At the r2SCAN level, 2H-LiNbS2 shows a Fröhlich coupling constant α for electrons of 0.289, a conduction-band polaron binding energy of 13 meV, an electron effective mass including polaronic renormalisation of 0.63 m_e, an αh of 0.294, a hole polaron binding energy of 13 meV and a hole polaron effective mass of 0.60 m_e. According to r2SCAN, MgZnS2 in Cm (remark: signs depend on the cell's orientation) has a d31 coefficient of -3.9 pC/N, a d32 coefficient of 1.2 pC/N, a d33 coefficient of 2.8 pC/N and a d35 coefficient of -0.4 pC/N. At the HSE06+SOC level, electron carriers in CaMg2Bi2 in P-3m1 shows a peak thermoelectric power factor per relaxation time at 300 K for a thermopower magnitude of 100 μV/K or more of 17 ×10¹⁰ W/(m K² s). According to HSE06+SOC, p-type transport in Na3As-type Na3P has a Seebeck coefficient at 600 K and a carrier concentration of 1e+18 cm⁻³ of 766 μV K⁻¹, a Seebeck coefficient at 600 K and a carrier concentration of 1e+19 cm⁻³ of 568 μV K⁻¹, a Seebeck coefficient at 600 K and a carrier concentration of 1e+20 cm⁻³ of 370 μV K⁻¹ and a Seebeck coefficient at 600 K and a carrier concentration of 1e+21 cm⁻³ of 183 μV K⁻¹. At the r2SCAN+SOC level, p-type transport in NaCl-type TbAs (remark: The undoped crystal's own electrons and holes change the coefficient by 10 μV/K or more up to 10²⁰ per cm³ at 300 K, up to 10²¹ at 600 K and up to 10²¹ at 900 K, and the second set's often at heavier doping and lower temperature too. Those values, of which some even have their sign reversed, hang on the overlap, and on giving electrons and holes the same relaxation time. r2SCAN can close a real gap. In the DFT code and without spin-orbit coupling, HSE06 gives these bands no gap) shows a Seebeck coefficient at 600 K and a carrier concentration of 1e+18 cm⁻³ of -14 μV K⁻¹, a Seebeck coefficient at 600 K and a carrier concentration of 1e+19 cm⁻³ of -13 μV K⁻¹, a Seebeck coefficient at 600 K and a carrier concentration of 1e+20 cm⁻³ of -11 μV K⁻¹ and a Seebeck coefficient at 600 K and a carrier concentration of 1e+21 cm⁻³ of 22 μV K⁻¹. At the HSE06+SOC level, holes in Li5TaO5 in C2/m shows a Seebeck coefficient at 600 K and a carrier concentration of 1e+18 cm⁻³ of 813 μV K⁻¹, a Seebeck coefficient at 600 K and a carrier concentration of 1e+19 cm⁻³ of 614 μV K⁻¹, a Seebeck coefficient at 600 K and a carrier concentration of 1e+20 cm⁻³ of 416 μV K⁻¹ and a Seebeck coefficient at 600 K and a carrier concentration of 1e+21 cm⁻³ of 223 μV K⁻¹. According to HSE06, BiCrTeO6 in P-31c has a high-frequency dielectric constant of 4.73, an optical index n of 2.18, a birefringence Δn of 0.051, an optical reflectivity at photon energies below Eg of 0.137 and an electronic part of the polarisability (αel) of 15.3 Å³ per formula unit. According to r2SCAN+rVV10, Ba3Se2S in Immm (at 600 K) has a lattice thermal conductivity along the a axis within a single 100 nm grain of 1.9 W/mK, a single-grain lattice thermal conductivity κl (b axis, 100 nm grain) of 1.9 W/mK and a lattice thermal conductivity along the c axis within a single 100 nm grain of 1.7 W/mK. At the r2SCAN+SOC level, p-type transport in SrRh2(P2O7)2 in P-1 shows a peak thermoelectric power factor per relaxation time at 300 K of 8.6 ×10¹⁰ W/(m K² s), a peak thermoelectric power factor per relaxation time at 600 K of 10 ×10¹⁰ W/(m K² s) and a peak thermoelectric power factor per relaxation time at 900 K of 11 ×10¹⁰ W/(m K² s). According to r2SCAN+rVV10, Cd2SeS in P-4m2 has a cell volume per atom of 26.7 Å³ per atom. At the r2SCAN level, Ba6PtRu2O12Cl2 in P-3m1 (at 300 K) shows a lattice contribution to the thermal conductivity parallel to a of 1.3 W/mK, a b-axis lattice thermal conductivity of 1.3 W/mK and a LTC along the c-axis of 0.69 W/mK. According to HSE06+SOC, p-type transport in Sr2NCl in R-3m (remark: The holes are so heavy that they may hop rather than move in bands, which the calculation assumes) has a Seebeck coefficient at 900 K and a carrier concentration of 1e+18 cm⁻³ of 966 μV K⁻¹, a Seebeck coefficient at 900 K and a carrier concentration of 1e+19 cm⁻³ of 768 μV K⁻¹, a Seebeck coefficient at 900 K and a carrier concentration of 1e+20 cm⁻³ of 570 μV K⁻¹ and a Seebeck coefficient at 900 K and a carrier concentration of 1e+21 cm⁻³ of 371 μV K⁻¹.